{"formula": "MoFr2OCl5", "sg": "I4mm", "case": "(100) facet, 14.5 Å film", "xc": "DFT-PBEsol", "largest local spin magnetic moment μ_spin [Bohr magnetons]": 0.442}
{"formula": "Ni2PdCo7", "sg": "P3m1", "case": "Au at the Ni position (site 1 of 2), 25% Au", "xc": "DFT (LDA)", "density of electronic states g(E) within roughly 0.4 eV on either side of the Fermi level [states/eV per atom]": 1.082, "spin polarization P close to the Fermi level [%]": -56.82, "net spin magnetization integrated over the cell [Bohr magnetons]": 25.54, "largest local spin magnetic moment μ_spin [Bohr magnetons]": 1.695}
{"formula": "Ag2Ba4N", "sg": "P21/m", "case": "(010) facet, 7.7 Å film", "xc": "DFT-HSE06", "remark": "doubtful: the cells may differ in a second way, such as a distortion that only some of them made, so their differences needn't come from the stated change", "workfunction [eV]": 2.3}
{"formula": "InNb3", "sg": "Pm-3n", "case": "Hg at the In position, 1 in 8", "xc": "WC", "density of electronic states g(E) within roughly 0.4 eV on either side of the Fermi level [states/eV per atom]": 1.326}
{"formula": "AgSrGe3", "sg": "I4mm", "case": "(100) facet, 6.8 Å film", "xc": "DFT-PBEsol", "workfunction [eV]": 3.9}
{"formula": "ordered NbTe1.75S0.25", "sg": "P3m1", "xc": "rev-vdW-DF2", "remark": "doubtful: the cells may differ in a second way, such as a distortion that only some of them made, so their differences needn't come from the stated change", "density of electronic states g(E) within roughly 0.4 eV on either side of the Fermi level [states/eV per atom]": 0.726, "NbTe2–NbS2 mixing energy (P-3m1 endmembers as reference) [meV per atom]": 4.130}
{"formula": "2H-ScCuO2", "sg": "P63/mmc", "xc": "r2SCAN0", "calculated largest eigenvalue gap in the neighborhood of the Fermi level [eV]": 4.681, "calculated HOMO-LUMO gap [eV]": 4.681, "measured": "ScCuO2 (phase not stated): optical gap = 3.3 eV"}
{"formula": "Rh5MnSc2B2", "sg": "P4/mbm", "case": "vanadium at the Mn position, 1 in 4", "xc": "DFT-r2SCAN", "remark": "not the ground state", "a-axis lattice constant [Å]": 9.312, "unit-cell edge length c [Å]": 3.054, "average bond length at the dopant site (8 nearest neighbors) [Å]": 2.581, "volume change per atom [%]": -0.133}
{"formula": "Ba2CaRuFe2O9", "sg": "P-3m1", "xc": "DFT-PBEsol", "remark": "doubtful: the cell and its end members may not have kept one structure", "Ba3RuFe2O9–Ca3RuFe2O9 mixing energy (P-3m1 endmembers as reference) [meV per atom]": 8.598}
{"formula": "AgAuBaGe2", "sg": "I-4m2", "case": "neutral Au self-interstitial, 25-atom cell", "xc": "DFT-PBEsol", "density of electronic states g(E) within roughly 0.4 eV on either side of the Fermi level [states/eV per atom]": 0.356}
{"formula": "Hf3Sr2BaO9", "sg": "P4/mmm", "case": "neutral Hf vacancy (site 2 of 2), 30-atom cell", "xc": "DFT-r2SCAN", "average outward relaxation of the first-neighbor shell around the defect [Å]": 0.040, "max. displacement of host atoms [Å]": 0.210}
{"formula": "GaMn6ZrGe5", "sg": "P-6m2", "case": "Si at the Ge position (site 4 of 4), 1 in 15", "xc": "DFT-PBEsol", "density of electronic states g(E) within roughly 0.4 eV on either side of the Fermi level [states/eV per atom]": 0.633, "spin polarization P close to the Fermi level [%]": 25.32, "net spin magnetization integrated over the cell [Bohr magnetons]": 33.8, "largest local spin magnetic moment μ_spin [Bohr magnetons]": 2.025}
{"formula": "NbAs2", "sg": "C2/m", "case": "Mn substituting for Nb, 1 in 16", "xc": "DFT-HSE06", "remark": "doubtful: it includes the strain energy of another functional's geometry", "substitutional energy [eV]": 2.5}
{"formula": "SnPb2SeTe2", "sg": "P3m1", "case": "(11-20) facet, 11.1 Å film", "xc": "DFT-HSE06", "valence band maximum below the vacuum level [eV]": 4.8}
{"formula": "PbAt2", "sg": "P63mc", "case": "sheet, 4 layers", "xc": "DFT-HSE06", "calculated Eg [eV]": 2.2}
{"formula": "Mn4AuC2As", "sg": "P-6m2", "case": "(11-20) surface, 7.4 Å film", "xc": "HSE12s", "remark": "doubtful", "workfunction [eV]": 4.4}